First-principles data

[HISS] K2Pt in Fm-3m, (111) surface, 8.6 Å film: VBM depth below vacuum = 3.54 eV
[TM] La₃Ga₄Cl in I4/mcm, no. 140: density of states within about 0.4 eV of the Fermi energy = 0.396 states/eV per atom
[DFT-HSE06] MgY₂Pd₃Al₄ in P4̄m2, no. 115, Vac_Pd⁰ center (8-fold site), periodic cell with 40 atoms: density of states within about 0.4 eV of the Fermi energy = 0.479 states/eV per atom
[DFT (LDA)] Rb₂OsO₂F₄ in C2/m, no. 12: cell volume per atom = 14.7 Å3/atom
[DFT (LDA)] (112̄0) Cd₃Hg₂STe₄ surface in R3m, no. 160, 4.5 Å thick: electron affinity = 3.73 eV
[rev-vdW-DF2] Ba4SbTe2Br in I4/mmm (remark: doubtful: it includes the strain energy of another functional's geometry): ΔHf = -1.74 eV atom⁻¹
[HSE06+D3] CdSbO₂F in P2₁/m, no. 11, 2D form, 1-layer-thick film: electron affinity = 3.31 eV
[HSE06+D3] InGaS2 in Cm, sheet, 3 layers (remark: doubtful): VBM depth below vacuum = 5.83 eV
[DFT-PBEsol] In₂Ga₆P₇As in R3m, no. 160, Si_Ga center (site 5 of 6), substituted fraction x = 1/18: ΔE_sub = 1.25 eV
[DFT-PBEsol] RhCo₈ in I4/mmm, no. 139 (remark: without LO-TO splitting): top zone-centre optical mode = 283 cm⁻¹
[DFT-HSE06] CaPt6B2 in P6/mmm, (10-11) surface, 14.4 Å film: calculated bandgap = 0.00 eV
[DFT-r2SCAN] (110) AgCuIn₂Bi₂ surface in F222, no. 22, 7.2 Å thick (remark: doubtful): density of states within about 0.2 eV of the Fermi energy = 0.423 states/eV per atom